[G0W0@ωB97X-D3(BJ)//ωB97X-D3(BJ)] gaseous MoCl3(NEt2), name: trichloro(diethylamido)molybdenum (remark: not checked against measurements): E_B of occupied level 25 (numbered from the HOMO, degenerate levels grouped) = 24.4 eV, E_B of occupied level 26 (numbered from the HOMO, degenerate levels grouped) = 24.7 eV, E_B of occupied level 27 (numbered from the HOMO, degenerate levels grouped) = 25.0 eV, E_B of occupied level 28 (numbered from the HOMO, degenerate levels grouped) = 25.2 eV, E_B of occupied level 29 (numbered from the HOMO, degenerate levels grouped) = 28.5 eV
[G0W0@ωB97X-D3(BJ)//ωB97X-D3(BJ)] gaseous CrCp(CO)(NO), name: carbonyl(cyclopentadienyl)(nitrosyl)chromium (remark: not checked against measurements; spin-contaminated): E_B of occupied level 25 (numbered from the HOMO, degenerate levels grouped) = 33.7 eV, E_B of occupied level 26 (numbered from the HOMO, degenerate levels grouped) = 34.6 eV, E_B of occupied level 27 (numbered from the HOMO, degenerate levels grouped) = 35.4 eV
[G0W0@ωB97X-D3(BJ)//ωB97X-D3(BJ)] gaseous Mo(iPrCp), name: (isopropylcyclopentadienyl)molybdenum (remark: not checked against measurements): E_B of occupied level 25 (numbered from the HOMO, degenerate levels grouped) = 24.9 eV, E_B of occupied level 26 (numbered from the HOMO, degenerate levels grouped) = 26.5 eV
[G0W0@ωB97X-D3(BJ)//ωB97X-D3(BJ)] gaseous triaz, name: the neutral radical of the 1,3-diisopropyltriazenido ligand (remark: not checked against measurements): E_B of occupied level 25 (numbered from the HOMO, degenerate levels grouped) = 28.3 eV, E_B of occupied level 26 (numbered from the HOMO, degenerate levels grouped) = 32.7 eV
[G0W0@ωB97X-D3(BJ)//ωB97X-D3(BJ)] gaseous CuCp(OH), name: (cyclopentadienyl)(hydroxo)copper (remark: not checked against measurements): E_B of occupied level 25 (numbered from the HOMO, degenerate levels grouped) = 28.8 eV
[G0W0@ωB97X-D3(BJ)//ωB97X-D3(BJ)] gaseous Co(EtCp)H, name: (ethylcyclopentadienyl)hydridocobalt (remark: not checked against measurements): E_B of occupied level 25 (numbered from the HOMO, degenerate levels grouped) = 14.7 eV, E_B of occupied level 26 (numbered from the HOMO, degenerate levels grouped) = 15.5 eV, E_B of occupied level 27 (numbered from the HOMO, degenerate levels grouped) = 16.9 eV, E_B of occupied level 28 (numbered from the HOMO, degenerate levels grouped) = 17.8 eV, E_B of occupied level 29 (numbered from the HOMO, degenerate levels grouped) = 18.2 eV, E_B of occupied level 30 (numbered from the HOMO, degenerate levels grouped) = 20.5 eV
[G0W0@ωB97X-D3(BJ)//ωB97X-D3(BJ)] gaseous Pt(CO)2(thf), name: dicarbonyl(tetrahydrofuran)platinum (remark: not checked against measurements): E_B of occupied level 25 (numbered from the HOMO, degenerate levels grouped) = 34.3 eV
[G0W0@ωB97X-D3(BJ)//ωB97X-D3(BJ)] gaseous Mo(EtCp)(NO), name: (ethylcyclopentadienyl)(nitrosyl)molybdenum (remark: not checked against measurements; a ground state's spin is unsure): E_B of occupied level 25 (numbered from the HOMO, degenerate levels grouped) = 20.0 eV, E_B of occupied level 26 (numbered from the HOMO, degenerate levels grouped) = 20.3 eV, E_B of occupied level 27 (numbered from the HOMO, degenerate levels grouped) = 20.3 eV, E_B of occupied level 28 (numbered from the HOMO, degenerate levels grouped) = 20.5 eV, E_B of occupied level 29 (numbered from the HOMO, degenerate levels grouped) = 22.7 eV, E_B of occupied level 30 (numbered from the HOMO, degenerate levels grouped) = 24.8 eV
[G0W0@ωB97X-D3(BJ)//ωB97X-D3(BJ)] gaseous Co(CO)2(NO)(PH3), name: dicarbonyl(nitrosyl)(phosphine)cobalt (remark: not checked against measurements; spin-contaminated): E_B of occupied level 25 (numbered from the HOMO, degenerate levels grouped) = 34.9 eV, E_B of occupied level 26 (numbered from the HOMO, degenerate levels grouped) = 35.7 eV
[G0W0@ωB97X-D3(BJ)//ωB97X-D3(BJ)] gaseous MnCp(CO)(CNMe), name: carbonyl(cyclopentadienyl)(methyl isocyanide)manganese (remark: not checked against measurements; a ground state's spin is unsure): E_B of occupied level 25 (numbered from the HOMO, degenerate levels grouped) = 30.0 eV, E_B of occupied level 26 (numbered from the HOMO, degenerate levels grouped) = 32.8 eV